compound, space group, case, theory, theoretical VBM–CBM gap [eV]
Mo3NbN4, P4/mmm, constrained to the Ti3NbN4 lattice, r2SCAN, 0.00